DFT-r2SCAN predicts that Ac2O3 in P-3m1 (at 16 GPa) (remark: without LO-TO splitting) has a top zone-centre optical mode of 456 cm^-1.
PET-MAD-S 1.6 (machine-learned potential) gives rhombohedral In4GaAsSb4 in R3m (remark: without LO-TO splitting) a top zone-centre optical mode of 211 cm^-1.
DFT-HSE06 predicts that rhombohedral HfSiCSn in R3m (remark: without LO-TO splitting) has a top zone-centre optical mode of 869 cm^-1.
DFT-r2SCAN gives tetragonal Nb2Pt in P4/nmm (remark: without LO-TO splitting) a top zone-centre optical mode of 246 cm^-1.